First-principles data

At the B1WC level, Cs4Sn2BrCl3I4 (C2/m) (remark: doubtful: it includes the strain energy of another functional's geometry) shows a ΔH_mix relative to Cs2SnCl2I2 (I4/mmm) and Cs2SnBr2I2 (I4/mmm) of 0.762 meV/atom.